Calculated properties

Task: estimate the DFT (PBEsol) result for a slab model of the (010) surface of CaN6Zr5 (t_film ≈ 15 Å, surface ∥ parent {110}_cubic, outermost N → C).
Answer: vacuum work function 3.88 eV

Q: What does DFT (PBEsol) give for a (10-10) slab of rhombohedral CuGa4Ni2Y (space group R-3m) (d_slab = 5.8 Å) (remark: doubtful: the cells may differ in a second way, such as a distortion that only some of them made, so their differences needn't come from the stated change)?
A: The vacuum work function is 4.15 eV.

Task: estimate the SCAN+rVV10 result for a (11-20) slab of rhombohedral MoV6 (space group R-3) (d_slab = 5.6 Å).
Answer: vacuum work function 4.32 eV

Q: What does r2SCAN meta-GGA give for a (0001) slab of trigonal Hf6In2N (space group P-3m1) (d_slab = 15.3 Å)?
A: The vacuum work function is 4.28 eV.

Task: estimate the DFT-LDA result for a (100) slab of orthorhombic NiBi (nickel bismuthide) (space group Cmcm) (d_slab = 3.7 Å) (remark: doubtful).
Answer: vacuum work function 4.50 eV

Q: What does r2SCAN meta-GGA give for a (010) slab of orthorhombic BaGa2Ge2 (space group Cmcm) (d_slab = 10.7 Å)?
A: The vacuum work function is 3.48 eV.

Task: estimate the HSE06 hybrid DFT result for a (110) slab of tetragonal Nb5W4 (space group I4/mmm) (d_slab = 13.7 Å).
Answer: vacuum work function 4.71 eV

Q: What does DFT (PBEsol) give for the (100) surface of Sr2CoTcO6 (space group I4/m) (10.9 Å film) (remark: not the ground state)?
A: The vacuum work function is 4.56 eV.